Calculated properties

the gas-phase dissociative ionization e⁻ + MoF5(hmds) → MoF5 + hmds⁺ (rearranged) + 2 e⁻, hmds: bis(trimethylsilyl)amido by ωB97M-V//ωB97X-D3(BJ) (remark: not checked against measurements) → thermochemical threshold energy at 0 K 7.88 eV
amorphous In-Zn oxide (In:Zn = 1:2), Zn atom (neighbours O at 1.94, 1.95, 2.01, 2.35 and 2.41 Å; nearest metal Zn at 3.00 Å; 2.47 Å from the defect) at interstitial H (charge +1; as a hydroxyl; nearest metals Zn at 2.4 Å, Zn at 2.5 Å, Zn at 2.5 Å, In at 2.6 Å and Zn at 2.6 Å) by HSE06 ΔSCF on r²SCAN geometries (remark: not checked against measurements; a learned potential made the glass; without the cell's charged background, about 0.2 eV higher per unit of positive charge) → core-level Zn 2p binding-energy shift (relative to its element's mean in the defect-free film) 0.08 eV
perovskite-phase SrZrO3 with Y occupying 1 of the Zr sites and F occupying 1 of the O sites in 8 formula units, most favorable arrangement found, cell and ions relaxed, space group P1, referred to pseudo-cubic axes a ≤ b ≤ c by r²SCAN+rVV10 (remark: not checked against measurements; includes local shifts around the defects) → mean polar displacement of Zr along a 0.017 Å, mean polar displacement of Zr along b 0.002 Å, mean polar displacement of Zr along c 0.007 Å
alpha-cristobalite SiO2 (101) surface carrying 4.9 × 10¹⁴ single silanols/cm², band of the Mo-O stretch of O bonded to Mo (one mode per cell) at the reacting site after the step O-MoOCl3* + H2O → O-MoOCl2(OH)* + HCl (earlier: MoOCl4 binds at O-H and loses Cl as HCl), in-plane cell area of 1.6 nm² by rev-vdW-DF2 (remark: the product may have lower forms) → mean length of the stretching bonds 1.670 Å
intragranular diffusion of Cl in bulk Ir by RPBE+D4 (remark: the same calculation in r2SCAN missed its lab check) → migration barrier of the pair of substitutional Cl and a vacancy on Ir sites 3.41 eV
Al(C2H5)2I adsorbed on Al/Cu-terminated η2-CuAl(001) (axes b < c < a) by detailed balance with unit sticking on RPBE//rev-vdW-DF2 (remark: the same calculation in rev-vdW-DF2 missed its lab check on binding energies) → log10 of the desorption rate constant in s⁻¹ (200 °C) 11.3, log10 of the desorption rate constant in s⁻¹ (300 °C) 12.5, log10 of the desorption rate constant in s⁻¹ (400 °C) 13.2
(NH2 + H)/Si(100)-(2×1) with one pair on every dimer and all pairs oriented alike along the row, band of the rock of NH2 bonded to Si (3 modes per cell) at the reacting site after the step N-H* + MoO2Cl2 → N-MoO2Cl* + HCl, in-plane cell area of 1.2 nm² by PBEsol (remark: not checked against measurements; the product may have lower forms) → infrared intensity (per cell, field normal to the surface) 1.7 km/mol
w-AlN, defect pair of Al-site Ti and Al-site Zr, charge -1, spin 1/2, about Cs symmetry, nucleus: Al with 4 N at 1.87 to 1.88 Å, 2.83 Å from the atom with the most spin, mean of 2 alike by PBEsol on HSE06 geometries (remark: the ground state is unsure) → quadrupole coupling eQVzz/h of ²⁷Al -3.23 MHz, net spin on the atom (in its Voronoi cell) 0.036 electrons
cubic InP (F-43m), In-site Pd, spin magnetic moments of 2 and 3 μB in charge states +1 and 0, respectively by HISS + one-dimensional multiphonon theory with HSE06 coupling (remark: the same atoms are lower as another defect; the spin is unsure; from an extrapolated curve; such values missed their lab check badly, and real capture can be far faster) → direct multiphonon capture cross-section at 300 K (hole capture at charge 0) 2.9e-14 cm²
amorphous In-Ga-Zn oxide (In:Ga:Zn = 3:2:1), O atom (bonded to 1 In and 2 Ga; to 2 In and 2 Ga without the defect; 2.45 Å from the defect) at an O vacancy holding two H (charge +2; as one H on metal and a hydroxyl; the missing O was bonded to 3 In and 1 Ga; nearest metals In at 2.1 Å, In at 2.2 Å, Ga at 2.4 Å, In at 2.4 Å and Ga at 3.7 Å) by r²SCAN (remark: such values missed their lab check; a learned potential made the glass; the sign means little, as η is near 1) → quadrupole coupling C_Q of ¹⁷O -3.49 MHz, field-gradient asymmetry η 0.98
amorphous In-Ga-Zn oxide (In:Ga:Zn = 2:3:1), random O atom, defect-free by r²SCAN with a full core hole (remark: such values missed their lab check; a learned potential made the glass) → onset of the O K-edge absorption (where the cross-section reaches 0.25 Mb, with 1 eV broadening, calibrated to ZnO's measured peak, mean over 64 sites) 532.24 eV, onset of the O K-edge absorption (where the cross-section reaches 0.25 Mb, with 1 eV broadening, calibrated to ZnO's measured peak, lowest of 64 sites) 530.45 eV, onset of the O K-edge absorption (where the cross-section reaches 0.25 Mb, with 1 eV broadening, calibrated to ZnO's measured peak, highest of 64 sites) 533.42 eV, scatter (1σ) of the onset of the O K-edge absorption (over 64 sites) 0.51 eV, onset of the O K-edge absorption (where the cross-section reaches 0.25 Mb, with 1 eV broadening, calibrated to ZnO's measured peak, mean over the 7 sites where it's bonded to 2 Ga and 1 Zn) 532.46 eV, onset of the O K-edge absorption (where the cross-section reaches 0.25 Mb, with 1 eV broadening, calibrated to ZnO's measured peak, mean over the 3 sites where it's bonded to 2 Ga and 2 Zn) 532.76 eV
aqueous hydrolysis of GeH3-OH at the Ge–O linkage, 3 additional explicit water molecules, pure water, associative mechanism by PBE0-D3(BJ)/SMD//B3LYP-D4 (remark: this method missed its lab check; the change with temperature is unreliable) → log10 of the Eyring rate per bond in s⁻¹ (80 °C, in pure water) -1.9, log10 of the Eyring rate per bond in s⁻¹ (160 °C, in pure water) -0.6
gaseous Se(NEt2)(OH), name: (diethylamido)(hydroxo)selenium by ωB97X-D3(BJ) → Hirshfeld charge on the Se atom 0.17 e, Hirshfeld charge on the diethylamido ligand -0.04 e, Hirshfeld charge on the hydroxo ligand -0.14 e
TiN (Fm-3m), ordered Co-for-Ti substitution (1 per 8 Ti sites), neutral Ti7CoN8 cell of symmetry Fm-3m, in tension along [100], other stresses relaxed by RPBE → true tensile stress (at 1% tensile strain) 4.06 GPa, true tensile stress (at 2.5% tensile strain) 9.35 GPa, true tensile stress (at 5% tensile strain) 16.3 GPa, true tensile stress (at 7.5% tensile strain) 21.3 GPa, true tensile stress (at 10% tensile strain) 24.3 GPa, true tensile stress (at 12.5% tensile strain) 25.8 GPa
substitutional P on the Si site with added H near the SiO2/Si(001) interface, distance from interface 1 into the Si: 2.7 Å by HSE06 (remark: one site in one model; includes a wider rearrangement of the stack; not checked against measurements) → passivation reaction energy (negative if exothermic) exchanging atoms with H2 molecules (Fermi level at mid-gap of Si) -0.73 eV
β-Si3N4(0001) surface terminated with 6.0 NH2 and 6.0 NH per nm², band of the twist of CH2 bonded to two C (mixed with the rock of CH3 bonded to C; bend of CH bonded to two C and Ru; one mode per cell) at the reacting site after the step N-H* + Ru(EtCp)(dmpd) → N-Ru(EtCp)* + Hdmpd (dmpd = 2,4-dimethylpentadienyl), in-plane cell area of 1.5 nm² by PBEsol (remark: such values missed their lab check in r2SCAN+rVV10; the product may have lower forms) → harmonic wavenumber 1227 cm-1
the reaction Ru(dmpd)2* → Ru(CH3C(CH)CHC(CH2)CH3)(dmpd)* + H* on Ru(0001) precovered with 0.6 dmpd per nm², 1.59 nm² cell, dmpd: 2,4-dimethylpentadienyl by harmonic transition-state theory on rev-vdW-DF2 (remark: this method missed its lab check on clean surfaces' barriers; any barrier to entering the layer is left out; may be too fast, as any rise to the separated fragments isn't counted) → log10 of the reaction probability per collision from the gas (300 °C, if the layer doesn't block it) 0.0
(001) IrSi surface (Pnma), MnP-type structure, axes b < a < c, 18.8 Å slab, with a stepped cut in a cell of 5.54 × 6.50 Å, for the Ir atom 1.42 Å below the outermost atom by r²SCAN (remark: r2SCAN probably overstates the clean faces' magnetism) → Bader charge -1.10 e, shortest Ir-Si distance 2.356 Å
fluorinated (-111) surface of monoclinic HfO2 with 18.3 fluorine atoms per square nanometer, one impact of a neutral 25 eV Ar atom, incident at 75° from the normal, on a line that passes 0.66 Å from F 1.8 Å above the top and 1.29 Å from F 1.0 Å above the top, slab at 0 K by r²SCAN (remark: not checked against measurements; one trajectory, not a mean; too near zero to tell its sign) → lasting energy change (of the relaxed slab and whatever left it, at rest, over the untouched slab and the free projectile) 0.30 eV
hydroxylated anatase TiO2(001), with 4.7 terminal OH per nm², N atom (in C4H12NSi; bonded to 2 C and Si) of the adsorbed product of the step O-H* + SiH2(NEt2)2 → O-SiH2(NEt2)* + HNEt2, coverage 0.78 per nm² by HSE06 ΔSCF on r²SCAN+rVV10 geometries (remark: its lab check passed, but had no case like this; the real surface's full reconstruction is left out; the product may have lower forms) → core-level N 1s binding energy (from the vacuum level of the adsorbate-free surface, calibrated to one measured line) 403.40 eV
h-BN (P63/mmc), C on B's site next to Mg on B's site, at the measured lattice, charge 0, atom: C with 3 N at 1.30 to 1.41 Å, part of the defect by HSE06 ΔSCF on r²SCAN geometries (remark: such values missed their lab check) → core-level C 1s binding-energy shift (relative to C on N's site at charge -1) 8.87 eV
uncovered (111) face of aluminum, surface Al atom (bonded to 9 Al, and to Zr of the adsorbate; 0.2 Å above the adsorbate-free surface's top heavy atom) beside intact adsorbed ZrCp(NMe2)3, adsorbed at an areal density of 0.91/nm² by RPBE ΔSCF on r²SCAN+rVV10 geometries (remark: its lab check passed, but had no case like this; partly dissociated, with a bond stretched by over 18%) → core-level Al 2p3/2 binding energy (from the Fermi level, calibrated to one measured line) 72.49 eV, core-level Al 2p3/2 binding-energy shift (relative to the substrate's own line) -0.16 eV
amorphous Ga2O3 (a-Ga2O3), O atom (bonded to 3 Ga; to 4 Ga without the defect; 2.90 Å from the defect) at an O vacancy (charge +2; the missing O was bonded to 4 Ga; nearest metals Ga at 2.0 Å, Ga at 2.1 Å, Ga at 2.5 Å, Ga at 2.7 Å and Ga at 3.1 Å) by r²SCAN (remark: not checked against measurements; a learned potential made the glass; without the cell's charged background, about 0.2 eV higher per unit of positive charge; with the core hole its sign may differ) → initial-state O 1s binding-energy shift (relative to its element's mean in the defect-free film) -0.40 eV, initial-state O 1s binding-energy shift (relative to the same atom without the defect) -0.43 eV
A-type La2O3, defect pair of La-site Y and interstitial H, charge -1, Cs symmetry, local vibrational mode: the 2nd highest of 4 by RPBE at r²SCAN's lattice → harmonic wavenumber (70-site cell, one k-point) 947 cm-1
fluorinated bixbyite Y2O3(111), with 3.1 bridging F per nm², surface Y atom (bonded to 5 O, and to O of the adsorbate; 1.4 Å below the adsorbate-free surface's top heavy atom) beside reacted acetylacetone (enol) (split into C5H7O2 (on Y) and H (on O)), coverage 0.52 per nm² by r²SCAN ΔSCF on r²SCAN+rVV10 geometries (remark: its lab check passed, but had no case like this; other products may be lower; less sure for a transition metal in a compound) → core-level Y 3d5/2 binding-energy shift (relative to the substrate's own line) 0.46 eV, initial-state part of the Y 3d5/2 shift (relative to the substrate's own line) 0.47 eV, final-state (screening) part of the Y 3d5/2 shift (relative to the substrate's own line) -0.01 eV
the reaction Al(CH3)2ClF* → Al(CH3)ClF* + CH3* on Al-terminated D023-ZrAl3(110) by optB88-vdW//rev-vdW-DF2 (remark: the same calculation in rev-vdW-DF2 missed its lab check) → activation barrier from the adsorbed reactant 0.95 eV
the reaction CH3CH2CH2* → CH3CH2CH* + H* on Si-terminated ZrSi2(021) (axes c < a < b) by rev-vdW-DF2 → C-H distance in the transition state (breaking bond) 1.81 Å, magnitude of the transition state's imaginary frequency (rigid slab) 856 cm-1, net Bader charge on the adsorbate in the transition state -1.16 e, zero-point correction to the forward barrier -0.17 eV
hafnium-doped wurtzite AlN (6.25% of the cation sites) with 2.08% compensating cation vacancies, (0001) film, -3% biaxial strain, Al44Hf3N48 SQS cell, homogeneous polarization switching via the h-BN-like structure by r²SCAN+rVV10 → volume per cation site (at the transition state) 18.86 Å³, c/a ratio (at the transition state) 1.543, calculated band gap (at the transition state) 3.30 eV
zinc-blende GaAs, Ga-site Pt, charge +1, spin 1, about Cs symmetry, nucleus: As with 4 Ga at 2.45 to 2.46 Å, 6.2 Å from the atom with the most spin, mean of 2 alike, the lower in isotropic coupling's size of 2 such by r²SCAN on HSE06 geometries (remark: the ground state is unsure; sensitive to the k-mesh) → quadrupole coupling eQVzz/h of ⁷⁵As 9.08 MHz, net spin on the atom (in its Voronoi cell) 0.037 electrons
θ-Al2O3 (C2/m), migration of the Co interstitial, path: the lowest for long-range travel along one line, charge 0 by PBEsol (remark: a rival form or path lies close; not checked against measurements) → migration volume (positive if pressure raises the barrier) 0.5 Å³
PbTiO3 perovskite, (110) epilayer, in-plane strain ε_∥ = -2%, space group Pm by r²SCAN+rVV10 (remark: not checked against measurements) → share of O in the valence band edge 0.66, share of Pb in the valence band edge 0.33, share of Ti in the conduction band edge 0.96
the gas-phase abstraction Pt(CH3)3Cp + Cl → Pt(CH2)(CH3)2Cp + HCl by PBE0-D3(BJ) on a saddle from the learned potential OrbMol-v2 (remark: not checked against measurements; DFT didn't confirm this saddle) → transition-state electronic energy relative to the separated reactants (doublet path) -53.1 kJ/mol